{"compound": "PbRhO3", "space_group": "P63/mmc, No. 194", "system": "on the lattice of BaRhO3", "method": "r²SCAN", "R(589 nm) [%]": 22.92, "refractive index at 589 nm": 2.587, "extinction coefficient at 589 nm": 0.747, "refractive index at 193 nm": 1.419}
{"compound": "NbRu5NiAl5", "space_group": "I-4m2, No. 119", "method": "r²SCAN", "elastic stiffness constant C33 [GPa]": 369.8, "elastic stiffness constant C44 [GPa]": 117.7, "Poisson's ratio (Hill)": 0.270, "longitudinal wave velocity of the polycrystalline aggregate [km/s]": 6.812, "transverse acoustic velocity vT in polycrystalline form [km/s]": 3.822, "Debye temperature derived from elastic moduli [K]": 532.0}
{"compound": "FrKMnF5", "space_group": "Pmmm, No. 47", "system": "+3.6% shear strain between [001] and [100]", "method": "M05-2X", "computed E_gap [eV]": 9.50}
{"compound": "BaPbNCl", "space_group": "Pmm2, No. 25", "system": "at 1.5 GPa", "method": "vdW-DF3-opt1", "electronic density of states near the Fermi level (within about 0.2 eV) [states/eV per atom]": 0.254, "⟨vF⟩ [10⁵ m/s]": 4.205}
{"compound": "Sr2TiBiO6", "space_group": "R-3", "method": "r²SCAN", "lattice parameter a [Å]": 5.843, "c [Å]": 13.98, "density ρ [g/cc]": 6.364, "avg. NN distance rNN [Å]": 2.104}
{"compound": "C2H4P4", "space_group": "Cc, No. 9", "system": "at 1.5 GPa", "method": "r²SCAN+D3(BJ)", "softest optical mode frequency at q = 0 (negative if unstable) [cm^-1]": 23.78}
{"compound": "NaLa2TlSe3S", "space_group": "C2/m, No. 12", "system": "C2/m order with 42% unlike pairs", "method": "GGA-PBEsol", "computed E_gap [eV]": 1.27}
{"compound": "AgCd2AlSe4", "space_group": "Pmm2", "method": "HSE12", "computed E_gap [eV]": 0.90}
{"compound": "K2SrO2", "space_group": "P-3m1, No. 164", "method": "GGA-PBEsol", "elastic stiffness constant C33 [GPa]": 1.27, "elastic stiffness constant C44 [GPa]": 0.96, "Poisson's ratio (Hill)": 0.216}
{"compound": "C10H8N2S", "space_group": "P-1, No. 2", "system": "at 3 GPa", "method": "HSE06+D3(BJ)", "computed E_gap [eV]": 3.80}
{"compound": "LiNbFeSn", "space_group": "F-43m, No. 216", "system": "+0.5% biaxial strain in the (001) plane", "method": "GGA-PBEsol", "energy relative to the unstrained structure [meV atom⁻¹]": 0.513, "mean biaxial stress (tension positive) [GPa]": 1.355}
{"compound": "InCuTiCl6", "space_group": "P312", "system": "-0.75% biaxial strain in the (0001) plane", "method": "PET-OMAD-S (machine-learned potential)", "energy relative to the unstrained structure [meV atom⁻¹]": 0.357, "mean biaxial stress (tension positive) [GPa]": -0.293}